First-principles data

Within HSEsol, Au3Sn (Fm-3m) is found to have a mean atomic volume of 18.5 Å³/atom.
Within SOGGA11, TiWCSi (R3m) is found to have a mean atomic volume of 13.6 Å³/atom.
GeSi3C3Sn (P3m1) (ε_[0001] = -1%, uniaxial) was studied in DFT-PBEsol, where its density of electronic states g(E) within roughly 0.4 eV on either side of the Fermi level equals 0.144 states/eV per atom, its strain energy Es equals 0.979 meV atom⁻¹ and its uniaxial normal stress (compression negative) equals -2.272 GPa.
Within MACE-MPA-0 (machine-learned potential), USn3 (Pm-3m) (remark: not the ground state) is found to have a bulk modulus of 83 GPa.
WCo6 (I4/mmm) was studied in PET-OMat-S (machine-learned potential), where its softest optical mode frequency at q = 0 (negative if unstable) equals 88.51 cm⁻¹.
Rb3CoH6 (Fm-3m) (biaxial ε∥ = +1.2%, (111) plane) was studied in DFT-PBEsol, where its mean atomic volume equals 15.2 Å³/atom.
VGa2O4 (Imma) was studied in DFT-r2SCAN, where its net magnetic moment μ equals 0.40 Bohr magnetons per atom.
Within optB88-vdW, TlHgBr3 (Pm-3m) is found to have a density of electronic states g(E) within roughly 0.2 eV on either side of the Fermi level of 0.151 states/eV per atom.